Task: estimate the r2SCAN ΔSCF on r2SCAN+rVV10 geometries result for a C atom (in C8H18MoN2; bonded to N and 3 C; C-N 1.45 Å, C-C 1.53 Å) of the adsorbed product of the step O-H* + O-Mo(NtBu)2(NMe2)* → (O)2Mo(NtBu)2* + HNMe2 (earlier: Mo(NtBu)2(NMe2)2 binds at O-H and loses NMe2 as HNMe2) on amorphous SiO2 surface at a coverage of 4.1 OH per nm² (coverage 0.69 per nm²) (remark: not checked against measurements; one small patch, and a learned potential made the glass; the surface is metastable, as it has a lower form; the product may have lower forms).
Answer: core-level C 1s binding-energy shift (relative to C bonded to N and 3 C in gaseous Mo(NtBu)2(NMe2)2) 0.20 eV, initial-state part of the C 1s shift (relative to C bonded to N and 3 C in gaseous Mo(NtBu)2(NMe2)2) 0.73 eV and final-state (screening) part of the C 1s shift (relative to C bonded to N and 3 C in gaseous Mo(NtBu)2(NMe2)2) -0.53 eV